| Crystal | Case | Theory | Remark | Mean bond length of N bound to 4 cations (inside the film) [Å] | Mean Bader charge of N bound to 4 cations (inside the film) [e] |
|---|---|---|---|---|---|
| Pca2_1 HfO2 (111) slab in vacuum (5 cation layers) | polar axis along c, each face with 1 × (2 N substituted for 3 O) per 45 Å² surface cell | r2SCAN+rVV10 | not checked against measurements | 2.14 | -1.68 |
| T-phase (P42/nmc) Hf0.5Zr0.5O2 (101) film with 5 layers of metal ions and vacuum on both sides | alternating Hf/Zr planes, NH replacing O at a coverage of 4 per 45 Å² per side, indexed to a 3.6 × 3.6 × 5.2 Å cell | r2SCAN+rVV10 | not checked against measurements | 2.19 | -1.67 |